Simulation summary

HSE06 predicts that m-phase HfO2 (P21/c) containing calcium at 6.25% and tungsten at 6.25% of all cations (stress-free, Hf28Ca2W2O64 SQS supercell, one configuration) (remark: not checked against measurements) has a shortest pseudocubic lattice parameter of 5.135 Å, a median of the three pseudocubic lattice parameters of 5.178 Å and a longest pseudocubic lattice parameter of 5.309 Å.
HSE06 predicts that an O atom (bonded to 1 C at 1.45 Å and 1 Si at 1.67 Å with an angle of 118°; 2.2 Å from the defect's centre; 0.5 Å into the amorphous SiO2 from the interface) at an O vacancy (charge +1; spin moment 1 μB; 0.6 Å into the amorphous SiO2 from the interface) in a stack of SiO2 on a 4H-SiC(11-20) substrate (remark: one small model of the interface) has a ground-state intrinsic atomic orbital charge q_IAO of O of -0.58 e.